| formula | system | theory | remark | distance from Ni to its nearest bonded Si neighbour [Å] | distance from Ni to its farthest bonded Si neighbor [Å] | d_min(Ni_surf–C_ads) [Å] | longest Ni–C bond length to the adsorbate [Å] |
|---|---|---|---|---|---|---|---|
| NiSi(010) (clean surface, Pnma indexing, b = shortest axis) | surface Ni atom (bonded to 4 Si, and to 2 C of the adsorbate; 0.2 Å above the adsorbate-free surface's top heavy atom) beside intact adsorbed CoCp(CO)2, coverage = 0.89/nm2 | r²SCAN+rVV10 | the thin slab distorts; the surface is metastable, as it has a lower form; partly dissociated, with a bond stretched by over 18%; a bond of the surface opens | 2.24 | 2.38 | 2.23 | 2.31 |